Computed values

diamond cubic Si (space group Fd-3m), In on Si's site next to interstitial Fe, charge +1, spin 2, about Cs symmetry, nucleus: Si with 4 Si at 2.34 to 2.40 Å and 1 Fe at 2.84 Å, 2.84 Å from the atom with the most spin, mean of 2 alike by r2SCAN on HSE06 geometries => atomic spin population (Voronoi partitioning) -0.003 electrons